DFT results

We ran r²SCAN+rVV10 on the reaction O-H* + O-Sn(NMe2)3* → (O)2Sn(NMe2)2* + HNMe2 (later ligand exchange; following O-H* + Sn(NMe2)4 → O-Sn(NMe2)3* + HNMe2; the grafted Sn is bonded to one O of the surface) on α-cristobalite SiO₂(101) with a single-silanol density of 4.9 nm⁻² (1.63 nm² cell) and found that its zero-point correction to ΔE_rxn to the separated products is 0.01 eV.